DFT results

A B dopant on a Si site neighboring a S dopant on a C site in 4H-CSi (4H polytype, charge 0, C3v symmetry, atom: the defect's B, with 3 C and 1 S as neighbours) was studied in HSE06 at r2SCAN's lattice, where its Einstein frequency along the stiffest axis (all other atoms fixed) equals 705 cm⁻¹.